Simulation summary

Formula; Space group; Method; Remark; Bulk modulus B0 [GPa]; measured
KTlS; Pnma; PBEsol; -; 15; -
Ga2PdCaGe; I4mm; SevenNet-0 (machine-learned potential); -; 64; -
ordered Sn0.75Si0.25O2; C222; HSE06; -; 187; -
Fe3W2P; P63/mmc; PET-OMat-S (machine-learned potential); -; 244; -
CoTaZrSi2; I-4m2; SevenNet-l3i5 (machine-learned potential); -; 162; -
Fe4RuMn5; P4/mmm; SevenNet-l3i5 (machine-learned potential); doubtful: it relaxed to a cell whose proportions differ from the given one's by over 8%; 184; -
RuO4; I-42m; r2SCAN+D3(BJ); -; 15; -
CdZn3Mg4Se8; C2; PET-MAD-S 1.6 (machine-learned potential); -; 52; -
Cd3S2Te; P63mc; PBEsol; -; 52; -
Sn4Al2Sr3; C2/m; PBEsol; -; 41; -
CoK5SeO2; P4/mmm; MACE-MPA-0 (machine-learned potential); -; 20; -
VNbN; P4/nmm; r2SCAN; -; 278; -
Y6ScInN8; C2/m; SevenNet-0 (machine-learned potential); -; 157; -
GGG (Ga5Gd3O12); -; PET-OMat-S (machine-learned potential); -; 151; bulk modulus = 171.9 GPa (garnet, single crystal, 298 K, Hill average of single-crystal constants, adiabatic, ultrasonic pulse)
GaFePdHf; I-4m2; PBEsol; -; 169; -
Al2Rh4FeMg; P4/mmm; MACE-MPA-0 (machine-learned potential); -; 186; -